First-principles data

Formula  Space group  Method  Minimum direct gap minus fundamental gap from HSE06 with spin-orbit coupling [eV]  SOC-induced band gap narrowing (HSE06) [eV]
Mg$_3$BN$_3$  P4/mmm  HSE06 with spin-orbit coupling  0.23  0.00